Calculated properties

formula & space group & theory & volume [Å³/atom] \\
\hline
ScGaO2 & P21/c & r²SCAN & 13.0 \\